Relaxed structures from a DFT study of Fe on Sn's site in Zn2SnO4 (P4122)

They can include metastable forms and reference structures, such as a clean host or a free molecule. Learned potentials proposed many of the starting structures, and made any amorphous part.

A periodic cell (FeO64Sn15Zn32, atomic moments summing to 2 μB), relaxed in r2SCAN with forces of up to 0.19 eV/Å left:
112
Lattice="6.133 6.133 -8.6148 6.133 -6.133 -8.6148 -6.133 6.133 -8.6148" pbc="T T T"
Zn 4.742 6.131 -23.693
O 4.559 3.201 -21.622
O 4.562 6.069 -21.593
O 7.715 3.209 -21.454
Zn 6.137 4.765 -21.541
Zn 4.568 7.688 -20.46
O 2.935 4.561 -19.469
Sn 7.577 3.063 -19.385
O 6.196 4.562 -19.432
O 6.204 1.562 -19.334
O 9.078 1.578 -19.304
O 2.919 7.711 -19.301
O 2.974 1.565 -19.172
Zn 4.566 4.544 -18.303
O 7.683 0.07 -17.287
Zn 6.075 1.379 -17.265
O 1.681 2.866 -17.28
O 7.704 2.93 -17.32
O 1.571 6.189 -17.28
O 1.581 9.08 -17.317
O 10.714 0.07 -17.179
O 1.719 0.164 -17.248
O 4.412 0.166 -17.219
Zn 0.058 1.379 -17.202
Sn 9.198 1.438 -17.233
Fe 3.066 1.472 -17.234
O 4.451 2.867 -17.185
O 4.561 6.189 -17.184
Sn 3.067 7.577 -17.231
Zn 1.566 4.544 -16.162
Zn 7.679 4.573 -16.156
O 3.157 1.566 -15.295
O 6.036 1.553 -15.169
O 9.321 1.579 -15.163
O 3.213 7.712 -15.162
Zn 4.686 0.007 -15.124
O -0.072 1.563 -15.132
Sn 4.648 3.045 -15.122
Sn -1.445 3.065 -15.079
Zn -1.378 6.137 -15.078
Zn 4.754 6.126 -15.08
O -0.053 7.697 -15.133
Sn -1.421 9.2 -15.08
O 3.216 -1.575 -14.993
O 9.341 -1.582 -14.994
O 6.059 -1.546 -15.043
O 6.044 4.539 -15.049
O -0.064 4.563 -15.032
O 3.196 4.562 -14.998
O -0.046 10.71 -15.043
Zn 1.576 1.553 -14.047
Zn 7.65 1.557 -14.021
Zn 1.564 7.689 -14.002
O 4.573 -2.925 -13.006
O 4.565 -0.056 -12.99
O -1.583 3.207 -13.009
O 4.535 3.179 -13.038
O -1.579 6.076 -12.968
O 4.571 6.067 -12.972
Sn 3.075 -1.438 -12.926
Zn 6.134 -1.381 -12.921
Sn 9.197 -1.441 -12.924
O 1.578 -0.056 -12.883
O 7.695 -0.064 -12.879
Sn 3.07 4.69 -12.93
Zn 6.13 4.749 -12.929
Zn -0.005 4.764 -12.922
O 1.571 6.068 -12.873
O 7.731 -2.951 -12.81
O 1.573 3.201 -12.843
O 7.692 3.206 -12.844
Zn 4.567 1.552 -11.847
Zn -1.577 7.686 -11.804
O 2.933 -1.572 -10.857
O -3.216 4.556 -10.858
O 2.924 4.55 -10.859
O 6.22 -1.595 -10.802
Zn 1.376 0.003 -10.772
Zn 7.511 -0.009 -10.77
Sn 1.419 3.067 -10.769
Sn 7.558 3.066 -10.773
O 0.045 4.577 -10.807
O 6.205 4.585 -10.807
Zn 1.39 6.131 -10.773
O 6.227 -4.581 -10.684
Sn 7.616 -3.09 -10.727
O 0.053 1.562 -10.715
O 2.921 1.579 -10.686
O 6.189 1.561 -10.716
Zn 4.584 -1.562 -9.695
Zn -1.596 4.628 -9.682
Zn 4.574 4.58 -9.694
O 1.569 0.061 -8.668
O 1.575 2.929 -8.7
O 4.563 0.059 -8.568
Zn -0.002 1.369 -8.617
Sn 3.067 1.441 -8.616
Zn 6.134 1.368 -8.614
O 4.561 -3.204 -8.53
O -1.581 2.948 -8.534
O 4.559 2.929 -8.535
Zn -4.538 4.628 -7.554
Zn 1.556 4.581 -7.542
O -0.057 1.563 -6.517
O 3.21 1.579 -6.547
Sn -1.428 3.067 -6.462
O 3.199 -1.573 -6.38
Zn 1.565 1.554 -5.385
Sn 3.058 -1.439 -4.311
O 1.566 -0.057 -4.245
Zn -1.519 1.557 -3.218
Zn 1.443 0.005 -2.109

A periodic cell (FeO64Sn15Zn32, atomic moments summing to 3.9 μB), relaxed in r2SCAN with forces of up to 0.14 eV/Å left:
112
Lattice="6.133 6.133 -8.6148 6.133 -6.133 -8.6148 -6.133 6.133 -8.6148" pbc="T T T"
Zn 4.755 6.137 -23.696
O 4.568 3.216 -21.636
O 4.566 6.075 -21.599
O 7.71 3.206 -21.453
Zn 6.133 4.761 -21.539
Zn 4.571 7.688 -20.46
O 2.938 4.563 -19.479
Sn 7.568 3.062 -19.384
O 6.185 4.557 -19.422
O 2.936 1.564 -19.324
O 6.194 1.564 -19.33
O 9.07 1.576 -19.302
O 2.924 7.715 -19.3
Zn 4.557 4.537 -18.295
O 7.678 0.07 -17.283
O 1.679 2.848 -17.296
O 7.703 2.923 -17.318
O 1.573 6.185 -17.284
O 1.586 9.077 -17.318
O 10.719 0.07 -17.183
O 1.721 0.16 -17.231
O 4.411 0.16 -17.234
Zn 0.041 1.395 -17.219
Fe 3.066 1.425 -17.233
Zn 6.091 1.395 -17.249
Sn 9.199 1.432 -17.234
O 4.453 2.847 -17.17
O 4.559 6.184 -17.181
Zn 0.002 7.499 -17.231
Sn 3.067 7.571 -17.231
Zn 1.576 4.538 -16.17
Zn 7.675 4.567 -16.155
O 6.043 1.553 -15.162
O 9.329 1.577 -15.166
O 3.208 7.715 -15.163
O 6.043 -1.532 -15.052
Zn 4.673 0.029 -15.073
O -0.062 1.565 -15.138
O 3.195 1.564 -15.141
Sn 4.644 3.04 -15.095
Sn -1.436 3.063 -15.081
O 6.039 4.534 -15.052
Zn -1.367 6.132 -15.085
Zn 4.754 6.122 -15.077
O -0.052 7.701 -15.139
Sn -1.422 9.204 -15.089
O -0.044 10.711 -15.051
O 3.208 -1.566 -14.985
O 9.343 -1.573 -15.005
O -0.053 4.558 -15.042
O 3.195 4.562 -14.985
Zn 1.57 1.559 -14.016
Zn 7.661 1.56 -14.02
Zn 1.561 7.689 -14.003
O 4.563 -2.927 -13.008
O -1.578 3.204 -13.012
O 4.553 3.209 -13.005
O -1.567 6.07 -12.987
O 4.568 6.073 -12.971
Sn 3.067 -1.439 -12.911
Zn 6.137 -1.387 -12.92
Sn 9.2 -1.433 -12.936
O 1.566 -0.062 -12.862
O 4.571 -0.069 -12.947
O 7.697 -0.058 -12.88
Sn 3.063 4.7 -12.913
Zn 6.128 4.744 -12.929
Zn -0.001 4.76 -12.924
O 1.565 6.076 -12.867
O 7.711 -2.923 -12.846
O 1.563 3.215 -12.829
O 7.702 3.205 -12.843
Zn 4.569 1.563 -11.838
Zn -1.573 7.691 -11.835
O -3.208 4.566 -10.865
Sn 7.621 -3.091 -10.756
O 2.928 -1.581 -10.845
O 6.225 -1.599 -10.798
Zn 1.366 -0.001 -10.765
Zn 7.511 -0.011 -10.773
Sn 1.421 3.071 -10.761
Sn 7.565 3.073 -10.772
O 0.044 4.577 -10.798
O 2.922 4.56 -10.844
O 6.221 4.601 -10.798
Zn 1.377 6.136 -10.77
O 6.222 -4.58 -10.691
O 0.052 1.568 -10.709
O 2.918 1.581 -10.684
O 6.196 1.567 -10.712
Zn 4.588 -1.566 -9.695
Zn -1.588 4.599 -9.686
Zn 4.581 4.577 -9.695
O 1.567 0.058 -8.665
O 1.574 2.927 -8.696
O 4.564 0.058 -8.569
Zn -0.003 1.366 -8.616
Sn 3.066 1.436 -8.617
O 4.563 -3.211 -8.534
O -1.585 2.944 -8.532
O 4.558 2.926 -8.538
Zn -4.545 4.599 -7.549
Zn 1.551 4.579 -7.541
O 3.213 1.581 -6.551
O -0.064 1.567 -6.521
Sn -1.434 3.072 -6.464
O 3.202 -1.582 -6.391
Zn 1.563 1.562 -5.395
Sn 3.065 -1.44 -4.324
O 1.56 -0.071 -4.287
Zn -1.529 1.56 -3.218
Zn 1.459 0.027 -2.161

A periodic cell (FeO64Sn15Zn32, charge +2), relaxed in r2SCAN:
112
Lattice="6.133 6.133 -8.6148 6.133 -6.133 -8.6148 -6.133 6.133 -8.6148" pbc="T T T"
O 6.095 4.582 -23.655
Zn 4.732 6.119 -23.694
O 4.57 3.202 -21.616
O 4.572 6.073 -21.602
O 7.723 3.212 -21.457
Sn 3.075 4.689 -21.54
Zn 6.143 4.762 -21.539
Zn 4.575 7.686 -20.459
O 2.946 4.566 -19.461
Sn 7.595 3.072 -19.386
O 6.207 4.56 -19.431
O 6.202 1.556 -19.298
O 9.088 1.575 -19.309
Sn 1.507 3.054 -19.334
O 2.924 7.732 -19.304
O 2.992 1.562 -19.147
Zn 4.581 4.558 -18.305
O 7.68 0.072 -17.287
O 4.403 0.199 -17.251
Zn 6.114 1.413 -17.263
O 1.707 2.838 -17.273
O 7.703 2.917 -17.315
O 1.577 6.191 -17.288
O 1.587 9.096 -17.316
O 10.731 0.07 -17.182
O 1.742 0.197 -17.227
Zn 0.032 1.412 -17.205
Fe 3.074 1.427 -17.238
Sn 9.207 1.426 -17.235
O 4.434 2.843 -17.196
O 4.567 6.195 -17.18
Zn 0.003 7.504 -17.229
Sn 3.071 7.584 -17.235
Zn 1.562 4.553 -16.165
O 3.152 1.561 -15.329
O 6.012 1.52 -15.202
O -0.058 1.553 -15.168
O 9.326 1.574 -15.162
O 3.218 7.733 -15.165
Zn 4.692 -0.001 -15.079
Sn -1.449 3.073 -15.081
Sn 4.635 3.057 -15.136
O 6.047 4.524 -15.062
Zn -1.373 6.142 -15.08
Zn 4.763 6.133 -15.083
O -0.045 7.697 -15.136
Sn -1.415 9.198 -15.078
O 9.348 -1.581 -14.994
O 3.243 -1.525 -15.011
O 6.063 -1.536 -15.04
O -0.062 4.56 -15.034
O 3.196 4.566 -15.008
Zn 7.661 1.546 -14.018
Zn 1.568 1.552 -14.039
Zn 1.567 7.687 -14.006
O 4.535 3.17 -13.059
O 4.578 -2.927 -13.008
O 4.578 -0.055 -12.991
O -1.579 3.212 -13.009
O -1.575 6.083 -12.966
O 4.581 6.06 -12.98
Sn 3.082 -1.436 -12.913
Zn 6.142 -1.402 -12.91
O 1.586 -0.053 -12.887
O 7.695 -0.07 -12.877
O 1.573 3.2 -12.852
Sn 3.069 4.686 -12.93
Zn 6.133 4.729 -12.945
Zn -0.001 4.764 -12.925
O 1.572 6.072 -12.866
O 7.74 -2.957 -12.795
O 7.7 3.205 -12.847
Zn 4.567 1.556 -11.84
Zn -1.556 7.688 -11.815
O 2.945 -1.571 -10.85
O 2.928 4.554 -10.86
O 6.228 -1.609 -10.793
Zn 1.387 0.009 -10.774
Zn 7.515 -0.002 -10.771
Sn 1.427 3.064 -10.774
Sn 7.55 3.063 -10.772
O -3.233 4.604 -10.845
O 0.053 4.583 -10.813
O 6.211 4.593 -10.815
Zn 1.414 6.124 -10.774
O 6.264 -4.613 -10.655
O 0.056 1.563 -10.716
O 2.925 1.579 -10.689
O 6.191 1.556 -10.715
Zn 4.59 -1.55 -9.684
Zn -1.573 4.602 -9.706
Zn 4.58 4.571 -9.693
O 1.573 0.063 -8.679
O 1.576 2.929 -8.703
O 4.57 0.061 -8.56
Zn 0.008 1.373 -8.621
Sn 3.073 1.442 -8.618
O 4.577 -3.217 -8.536
O 4.569 2.927 -8.534
O -1.578 2.964 -8.539
Zn 1.553 -1.546 -7.552
Zn -4.547 4.604 -7.539
Zn 1.563 4.574 -7.544
O -0.047 1.56 -6.523
O 3.218 1.578 -6.546
Sn -1.407 3.066 -6.467
O 3.2 -1.571 -6.388
Zn 1.574 1.56 -5.394
Sn 3.062 -1.432 -4.327
O 1.563 -0.056 -4.249
Zn -1.509 1.543 -3.227
Zn 1.449 -0.005 -2.157

A periodic cell (FeO64Sn15Zn32, charge +2, atomic moments summing to 2 μB), relaxed in r2SCAN with forces of up to 0.20 eV/Å left:
112
Lattice="6.133 6.133 -8.6148 6.133 -6.133 -8.6148 -6.133 6.133 -8.6148" pbc="T T T"
O 6.082 4.582 -23.654
Zn 4.723 6.13 -23.69
O 4.562 3.201 -21.617
O 4.562 6.07 -21.597
O 7.713 3.213 -21.461
Zn 6.135 4.758 -21.54
Zn 4.566 7.686 -20.459
O 2.933 4.56 -19.463
Sn 7.58 3.065 -19.392
O 6.195 4.562 -19.438
O 6.204 1.558 -19.323
O 9.079 1.574 -19.306
O 2.915 7.716 -19.3
O 2.986 1.564 -19.143
Zn 4.572 4.559 -18.313
O 7.672 0.067 -17.291
Zn 6.1 1.404 -17.267
O 1.682 2.851 -17.276
O 7.694 2.924 -17.322
O 1.562 6.192 -17.287
O 1.576 9.084 -17.32
O 10.716 0.067 -17.176
O 1.73 0.189 -17.225
O 4.388 0.191 -17.246
Zn 0.02 1.404 -17.207
Fe 3.058 1.441 -17.237
Sn 9.194 1.435 -17.233
O 4.439 2.849 -17.192
O 4.561 6.192 -17.18
Sn 3.064 7.581 -17.23
Zn 1.549 4.559 -16.154
Zn 7.676 4.579 -16.167
O 3.133 1.563 -15.334
O 6.011 1.54 -15.187
O -0.083 1.562 -15.15
O 9.308 1.574 -15.161
O 3.207 7.716 -15.163
Zn 4.703 -0.004 -15.089
Sn -1.463 3.066 -15.077
Sn 4.649 3.058 -15.125
O 6.04 4.542 -15.058
Zn -1.396 6.137 -15.078
Zn 4.741 6.13 -15.08
O -0.057 7.694 -15.143
Sn -1.43 9.203 -15.077
O 9.336 -1.577 -14.995
O 3.224 -1.547 -15.005
O 6.059 -1.549 -15.04
O -0.074 4.562 -15.028
O 3.188 4.557 -15.003
Zn 7.64 1.549 -14.018
Zn 1.535 1.556 -14.035
Zn 1.558 7.689 -14.003
O 4.523 3.171 -13.053
O 4.572 -2.927 -13.008
O 4.566 -0.054 -12.989
O -1.59 3.211 -13.005
O -1.584 6.079 -12.971
O 4.572 6.06 -12.981
Sn 3.073 -1.436 -12.925
Zn 6.129 -1.4 -12.914
Sn 9.197 -1.445 -12.926
O 1.572 -0.051 -12.883
O 7.683 -0.072 -12.872
O 1.562 3.2 -12.85
Sn 3.058 4.686 -12.926
Zn 6.128 4.732 -12.941
Zn -0.013 4.753 -12.924
O 1.559 6.068 -12.871
O 7.735 -2.96 -12.802
O 7.682 3.205 -12.849
Zn 4.563 1.553 -11.841
Zn -1.55 7.686 -11.821
O 2.93 -1.57 -10.858
O -3.237 4.586 -10.852
O 2.92 4.555 -10.858
O 6.216 -1.594 -10.795
Zn 1.384 0.003 -10.775
Zn 7.513 -0.005 -10.773
Sn 1.422 3.069 -10.776
Sn 7.554 3.069 -10.777
O 0.041 4.58 -10.811
O 6.195 4.585 -10.813
Zn 1.401 6.127 -10.776
O 6.243 -4.591 -10.67
Sn 7.609 -3.076 -10.731
O 0.048 1.56 -10.707
O 2.916 1.577 -10.689
O 6.185 1.558 -10.705
Zn 4.576 -1.553 -9.691
Zn -1.597 4.599 -9.707
Zn 4.569 4.577 -9.693
O 1.557 0.064 -8.679
O 1.564 2.927 -8.703
O 4.562 0.062 -8.56
Zn -0.006 1.385 -8.62
Sn 3.061 1.439 -8.62
Zn 6.126 1.383 -8.614
O 4.56 -3.207 -8.533
O 4.558 2.927 -8.534
O -1.585 2.955 -8.538
Zn -4.552 4.596 -7.536
Zn 1.554 4.576 -7.544
O 3.208 1.58 -6.551
O -0.061 1.559 -6.53
Sn -1.432 3.066 -6.466
O 3.188 -1.57 -6.383
Zn 1.564 1.556 -5.397
Sn 3.048 -1.437 -4.316
O 1.557 -0.053 -4.252
Zn -1.521 1.55 -3.223
Zn 1.415 -0.004 -2.155

A periodic cell (FeO64Sn15Zn32, charge +4), relaxed in r2SCAN with forces of up to 0.27 eV/Å left:
112
Lattice="6.133 6.133 -8.6148 6.133 -6.133 -8.6148 -6.133 6.133 -8.6148" pbc="T T T"
Zn 4.705 6.124 -23.689
O 6.07 4.577 -23.615
O 4.554 3.193 -21.607
O 4.568 6.069 -21.589
Zn 6.119 4.719 -21.509
O 7.719 3.198 -21.446
Zn 4.564 7.692 -20.453
O 2.942 4.551 -19.466
Sn 7.592 3.068 -19.376
O 6.194 4.552 -19.415
O 6.198 1.548 -19.298
O 9.077 1.563 -19.307
O 2.916 7.742 -19.302
O 2.961 1.503 -19.174
Zn 4.569 4.637 -18.336
Fe 3.172 1.556 -17.375
O 4.444 0.233 -17.278
Zn 6.154 1.356 -17.263
O 1.711 2.846 -17.339
O 7.68 2.906 -17.309
O 1.582 6.188 -17.292
O 1.583 9.083 -17.305
O 10.767 0.098 -17.173
Sn 9.209 1.429 -17.231
Zn 0.015 1.497 -17.192
O 4.581 6.202 -17.165
Zn 0.011 7.514 -17.23
Sn 3.078 7.584 -17.235
O 4.414 2.884 -17.147
O 1.913 0.359 -16.6
Zn 1.542 4.554 -16.179
Zn 1.58 10.52 -15.979
O 2.652 1.094 -15.569
O 5.959 1.529 -15.209
O 9.283 1.585 -15.161
O 3.223 7.706 -15.158
Zn 4.698 -0.063 -15.148
O -0.141 1.571 -15.142
Sn -1.489 3.087 -15.08
Sn 4.801 3.166 -15.127
O 6.132 4.631 -15.063
Zn -1.36 6.143 -15.09
Zn 4.764 6.181 -15.069
O -0.036 7.707 -15.136
Sn -1.431 9.19 -15.075
O 9.351 -1.572 -14.991
O 6.073 -1.543 -15.045
O 3.199 4.453 -15.03
O -0.06 4.552 -15.032
Zn 7.662 1.556 -13.991
Zn 1.567 7.669 -13.994
Zn 1.317 1.525 -13.877
O 4.544 -0.035 -13.057
O 4.549 3.149 -13.091
O 4.6 -2.935 -12.989
O -1.591 3.22 -13
O 4.57 6.039 -12.996
O -1.565 6.079 -12.98
Sn 3.089 -1.451 -12.901
Zn 6.127 -1.37 -12.928
Sn 9.193 -1.44 -12.927
O 1.558 -0.095 -12.85
O 7.681 -0.063 -12.871
Zn -0.004 4.745 -12.929
Sn 3.064 4.65 -12.942
Zn 6.142 4.768 -12.921
O 1.575 6.043 -12.88
O 7.729 -2.954 -12.809
O 1.558 3.182 -12.845
O 7.676 3.233 -12.845
Zn 4.569 1.535 -11.85
Zn -1.504 7.676 -11.863
Zn 4.596 7.664 -11.845
O 2.94 4.548 -10.873
Sn 7.585 -3.039 -10.755
O 2.938 -1.576 -10.845
O 6.198 -1.564 -10.818
Zn 1.389 0.007 -10.767
Zn 7.507 0.029 -10.773
Sn 1.429 3.07 -10.763
Sn 7.553 3.089 -10.763
O -3.251 4.641 -10.833
O 0.057 4.59 -10.824
O 6.226 4.644 -10.788
Zn 1.434 6.119 -10.788
O 0.054 1.566 -10.721
O 2.93 1.584 -10.704
O 6.183 1.589 -10.713
O 6.264 -4.614 -10.636
Zn 4.576 -1.538 -9.683
Zn -1.568 4.6 -9.716
Zn 4.575 4.593 -9.677
O 1.585 0.081 -8.702
O 1.581 2.928 -8.704
O 1.572 6.181 -8.682
O 4.584 0.071 -8.558
Zn 0.019 1.397 -8.627
Sn 3.089 1.456 -8.637
O 4.554 -3.196 -8.537
O 4.577 2.944 -8.534
O -1.58 2.965 -8.536
Zn 1.622 -1.522 -7.594
Zn 1.576 4.559 -7.543
O 3.229 1.575 -6.564
O -0.028 1.567 -6.539
Sn -1.395 3.05 -6.456
O 3.207 -1.547 -6.384
O -2.885 4.53 -6.362
Zn 1.594 1.579 -5.43
Sn 3.063 -1.428 -4.323
O 1.577 -0.036 -4.293
Zn 1.42 0.039 -2.296

A periodic cell (FeO64Sn15Zn32, charge +4, atomic moments summing to 2 μB), relaxed in r2SCAN with forces of up to 0.20 eV/Å left:
112
Lattice="6.133 6.133 -8.6148 6.133 -6.133 -8.6148 -6.133 6.133 -8.6148" pbc="T T T"
Zn 4.713 6.128 -23.685
O 6.087 4.585 -23.641
O 4.573 3.202 -21.612
O 4.573 6.071 -21.604
O 7.717 3.21 -21.457
Zn 6.139 4.733 -21.544
Zn 4.571 7.684 -20.456
O 2.942 4.566 -19.46
Sn 7.598 3.069 -19.386
O 6.205 4.569 -19.446
O 6.209 1.554 -19.3
O 9.084 1.569 -19.305
O 2.916 7.709 -19.303
O 2.99 1.558 -19.138
Zn 4.582 4.565 -18.314
O 7.667 0.076 -17.296
Zn 6.1 1.423 -17.259
O 1.684 2.846 -17.271
O 7.694 2.93 -17.318
O 1.557 6.189 -17.294
O 1.578 9.08 -17.314
O 10.732 0.076 -17.168
O 1.735 0.188 -17.223
O 4.395 0.189 -17.245
Zn 0.032 1.424 -17.208
Fe 3.066 1.43 -17.233
Sn 9.198 1.447 -17.233
O 4.446 2.847 -17.195
O 4.574 6.19 -17.171
Zn 0 7.539 -17.227
Sn 3.067 7.575 -17.231
Zn 7.676 4.584 -16.162
Zn 1.549 4.563 -16.15
O 3.14 1.558 -15.328
O 6.016 1.536 -15.202
O -0.079 1.553 -15.165
O 9.314 1.572 -15.162
O 3.215 7.71 -15.161
Zn 4.7 -0.008 -15.083
Sn -1.465 3.071 -15.078
Sn 4.641 3.061 -15.12
O 6.042 4.541 -15.05
Zn -1.404 6.14 -15.074
Zn 4.736 6.127 -15.08
O -0.052 7.689 -15.149
Sn -1.427 9.203 -15.077
O 3.23 -1.553 -14.998
O 9.345 -1.569 -14.995
O 6.069 -1.548 -15.028
O -0.072 4.568 -15.017
O 3.189 4.564 -15.005
Zn 1.541 1.547 -14.038
Zn 7.644 1.548 -14.02
Zn 1.563 7.685 -14.005
O 4.585 -2.93 -13.001
O 4.574 -0.055 -12.99
O -1.583 3.211 -13.005
O 4.528 3.169 -13.048
O -1.569 6.079 -12.976
O 4.582 6.059 -12.985
Sn 3.082 -1.439 -12.919
Zn 6.132 -1.417 -12.915
Sn 9.2 -1.446 -12.922
O 1.565 -0.058 -12.874
O 7.678 -0.073 -12.864
O 1.563 3.197 -12.852
Zn -0.007 4.734 -12.921
Sn 3.065 4.683 -12.928
Zn 6.133 4.719 -12.936
O 1.56 6.067 -12.863
O 7.739 -2.961 -12.802
O 7.684 3.205 -12.849
Zn 4.569 1.549 -11.838
Zn -1.544 7.682 -11.812
O 2.937 -1.561 -10.851
O -3.231 4.58 -10.854
O 2.921 4.561 -10.856
O 6.222 -1.59 -10.799
Zn 1.405 0.006 -10.774
Zn 7.53 -0.006 -10.769
Sn 1.426 3.069 -10.773
Sn 7.555 3.066 -10.775
O 0.047 4.586 -10.824
O 6.195 4.585 -10.821
Zn 1.42 6.128 -10.778
Sn 7.623 -3.071 -10.731
O 6.186 1.55 -10.694
O 0.052 1.555 -10.7
O 2.917 1.571 -10.688
O 6.249 -4.597 -10.649
Zn 4.587 -1.549 -9.687
Zn -1.587 4.598 -9.71
Zn 4.576 4.582 -9.692
O 1.557 0.068 -8.685
O 1.566 2.932 -8.702
Zn -0.003 1.406 -8.622
Sn 3.066 1.453 -8.617
O 4.57 -3.204 -8.531
O 4.574 0.068 -8.549
O -1.58 2.95 -8.538
O 4.565 2.932 -8.533
Zn -4.546 4.596 -7.529
Zn 1.555 4.583 -7.542
O -0.053 1.55 -6.541
O 3.213 1.577 -6.547
Sn -1.424 3.065 -6.462
O 3.194 -1.56 -6.386
Zn 1.564 1.553 -5.396
Sn 3.051 -1.436 -4.318
O 1.558 -0.053 -4.246
Zn -1.511 1.546 -3.217
Zn 1.431 -0.01 -2.152

A periodic cell (FeO64Sn15Zn32, charge -4), relaxed in r2SCAN with forces of up to 0.16 eV/Å left:
112
Lattice="6.133 6.133 -8.6148 6.133 -6.133 -8.6148 -6.133 6.133 -8.6148" pbc="T T T"
Zn 4.753 6.139 -23.699
O 6.084 4.576 -23.641
O 4.559 3.209 -21.619
O 4.564 6.083 -21.599
O 7.708 3.211 -21.46
Zn 6.133 4.77 -21.543
Zn 4.561 7.695 -20.46
O 2.934 4.582 -19.47
O 6.198 1.568 -19.367
Sn 7.56 3.074 -19.386
O 6.187 4.58 -19.447
O 2.928 1.56 -19.267
O 9.064 1.585 -19.307
O 2.917 7.705 -19.305
Zn 4.562 4.526 -18.287
O 1.615 0.091 -17.281
O 7.68 0.077 -17.3
Zn 6.006 1.38 -17.284
O 1.574 2.924 -17.288
O 7.712 2.941 -17.323
O 1.558 6.19 -17.281
O 1.567 9.06 -17.31
O 4.507 0.092 -17.185
O 10.711 0.078 -17.166
Zn 0.12 1.383 -17.179
Sn 9.196 1.44 -17.233
Fe 3.059 1.495 -17.231
O 4.546 2.92 -17.18
O 4.567 6.187 -17.184
Sn 3.064 7.566 -17.23
Zn 1.558 4.528 -16.179
Zn 7.662 4.565 -16.149
Zn 4.648 0.022 -15.181
O 3.199 1.559 -15.198
O 9.325 1.586 -15.158
O 3.207 7.703 -15.156
O -0.076 1.569 -15.097
O 6.062 1.559 -15.149
Sn 4.644 3.032 -15.141
Sn -1.439 3.076 -15.078
Zn -1.389 6.141 -15.071
Zn 4.745 6.114 -15.083
O -0.059 7.697 -15.134
Sn -1.425 9.21 -15.078
O 6.062 -1.553 -15.02
O 9.33 -1.571 -15.004
O -0.066 4.582 -15.018
O 3.188 4.581 -14.996
O 6.048 4.552 -15.024
Zn 1.61 1.56 -14.067
Zn 7.649 1.56 -14.025
Zn 1.561 7.695 -14.004
O 4.557 -2.931 -13.002
O 4.567 -0.054 -12.988
O -1.586 3.21 -13.004
O 4.546 3.211 -13.025
O -1.573 6.088 -12.976
O 4.562 6.084 -12.978
Sn 3.068 -1.422 -12.929
Zn 6.13 -1.367 -12.924
Sn 9.195 -1.43 -12.925
O 1.564 -0.043 -12.874
O 7.695 -0.048 -12.872
Sn 3.064 4.702 -12.929
Zn -0.008 4.769 -12.921
Zn 6.127 4.762 -12.925
O 1.56 6.082 -12.864
O 7.712 -2.921 -12.828
O 1.565 3.209 -12.847
O 7.698 3.202 -12.849
Zn 4.566 1.57 -11.875
Zn -1.618 7.693 -11.787
O 2.932 -1.567 -10.853
O -3.2 4.525 -10.862
O 6.209 -1.58 -10.828
Zn 1.376 0.006 -10.779
Zn 7.511 -0.018 -10.765
Sn 1.414 3.076 -10.774
Sn 7.549 3.068 -10.772
O 0.039 4.575 -10.825
O 2.925 4.561 -10.849
O 6.194 4.582 -10.83
Zn 1.368 6.139 -10.765
O 6.193 -4.573 -10.703
Sn 7.61 -3.102 -10.712
O 0.049 1.563 -10.715
O 2.921 1.583 -10.691
O 6.178 1.556 -10.72
Zn -4.659 6.158 -10.67
Zn 4.595 -1.568 -9.703
Zn 4.585 4.605 -9.693
Zn -1.593 4.655 -9.655
O 1.56 0.058 -8.673
O 1.568 2.936 -8.696
O 4.565 0.056 -8.562
Zn -0.009 1.372 -8.616
Sn 3.064 1.438 -8.615
Zn 6.133 1.373 -8.616
O 4.544 -3.19 -8.527
O -1.576 2.929 -8.541
O 4.557 2.937 -8.541
Zn -4.551 4.655 -7.583
Zn 1.536 4.604 -7.545
O -0.056 1.555 -6.516
O 3.202 1.584 -6.542
Sn -1.426 3.067 -6.465
O 3.189 -1.567 -6.381
O -2.944 4.525 -6.374
Zn 1.552 1.569 -5.362
Sn 3.055 -1.423 -4.307
O 1.556 -0.055 -4.248
Zn -1.527 1.561 -3.212
